Computed values

## gaseous W(NH2)3Br2
ωB97X-D3(BJ) results
μ: 1.99 D

## gaseous RuH2(SiH3)2(PF3)3
ωB97X-D3(BJ) results
μ: 1.11 D

## gaseous ScH2Br
ωB97X-D3(BJ) results
μ: 0.90 D

## gaseous MoOCp(CO)(NO)
ωB97X-D3(BJ) results
μ: 4.87 D

## gaseous Nd(C5H4SiMe3)3 (C5H4SiMe3 has SMILES C[Si](C)(C)c1cc[cH-]c1), from the crystal with space group Pbca, 8 formula units per primitive cell
rev-vdW-DF2 results
μ: 1.18 D
⟨Nd–C⟩: 2.786 Å

## gaseous CoCp(CO)(OH2), name: aqua(carbonyl)(cyclopentadienyl)cobalt
ωB97M-V without VV10//ωB97X-D3(BJ) results
remark: a ground state's spin is unsure
dipole moment μ: 3.70 D

## gaseous MoO(N(CH3)2)(SiH3O)Cl2
ωB97X-D3(BJ) results
μ: 4.72 D

## gaseous CrO2(SiHCl2)Cl
ωB97X-D3(BJ) results
remark: a species has a lower, rearranged form
μ: 1.01 D

## gaseous RhCl3(CO)2
ωB97X-D3(BJ) results
μ: 4.18 D

## gaseous TiBr3F
ωB97X-D3(BJ) results
μ: 0.37 D

## gaseous P(SMe)3, name: tris(methanethiolato)phosphine
ωB97M-V without VV10//ωB97X-D3(BJ) results
dipole moment μ: 0.71 D

## gaseous triplet CuHCpI
ωB97X-D3(BJ) results
remark: a species has a lower, rearranged form; a species is a high-lying triplet, not what would really form
μ: 6.26 D

## gaseous Sn(dmae)2, name: bis(2-dimethylaminoethoxo)tin
ωB97M-V without VV10//ωB97X-D3(BJ) results
dipole moment μ: 0.01 D

## gaseous Hf(OSiH2OSiH2OSiH2OSiH2I)I3
ωB97X-D3(BJ) results
μ: 4.89 D

## gaseous Cu(P(CH3)3)(CH3)
ωB97X-D3(BJ) results
μ: 6.85 D

## gaseous S(OiPr)2, name: diisopropoxosulfur
ωB97M-V without VV10//ωB97X-D3(BJ) results
dipole moment μ: 1.20 D

## gaseous Rh(CH3CH2O)F5
ωB97X-D3(BJ) results
remark: spin-contaminated; a ground state's spin is unsure; a species has a lower, rearranged form
μ: 7.09 D

## gaseous MoH2(O)Cl2
ωB97X-D3(BJ) results
μ: 0.70 D

## gaseous Ir(CH3O)2F4
ωB97X-D3(BJ) results
μ: 2.69 D

## gaseous Ti(N(CH3)2)(CH3)Cl2
ωB97X-D3(BJ) results
μ: 3.93 D

## gaseous WO(OH)(SH)Cl2
ωB97X-D3(BJ) results
μ: 2.34 D

## gaseous MoCp2(OH)2
ωB97X-D3(BJ) results
μ: 3.98 D

## gaseous Er(C9H15O2)3(bipy) (C9H15O2 has SMILES CC(C)C(=O)C=C([O-])C(C)C), of the crystal in space group P-1, Z = 4 (primitive cell)
rev-vdW-DF2 results
μ: 5.98 D
⟨Er–O⟩: 2.286 Å
⟨Er–N⟩: 2.542 Å

## gaseous YCl3(thf), name: trichloro(tetrahydrofuran)yttrium
ωB97M-V without VV10//ωB97X-D3(BJ) results
dipole moment μ: 7.36 D